Calculated properties

When antiperovskite Fe3RhN is calculated with phonons alone in PBEsol, with the spins held in order, at 300 K, the phonon contribution to the electrical resistivity at 300 K is 29.04 μΩ-cm and the electronic mean free path ℓ (300 K, phonon scattering only) is 2.9 nm. We ran phonons alone in PBEsol, with the spins held in order, at 300 K on antiperovskite Fe3PtN and found that its phonon contribution to the electrical resistivity at 300 K is 23.37 μΩ-cm and its electronic mean free path ℓ (300 K, phonon scattering only) is 8.3 nm.